Simulation summary

According to VASP (PBE-D3), OFF-type SiO2 at 355 K and 1 bar (10% SF6 in N2, emptied to 0.02 bar) has a percentage released of 30.1 %.